Crystal	Symmetry	Case	Functional	Remark	Work function Φ [eV]
Hf$_2$RuAu$_6$(100) slab	C2/m	12.0 Å thick film	r2SCAN	-	4.39
TiRu$_2$Ge	-	(110)-oriented slab, ~8 Å thick, outermost Ge replaced by Pb	optB86b-vdW	-	4.26
Au$_5$Cu$_4$(001) slab	I4/mmm	7.3 Å thick film	PBEsol	doubtful: the k-mesh, or the interpolation on it, may be too coarse	4.81
CaLa$_2$P	-	(11-20)-oriented slab, about 8 Å thick, orientation given in the ordered crystal's axes, with barium in place of the outermost calcium	HSE12s+SOC	-	2.58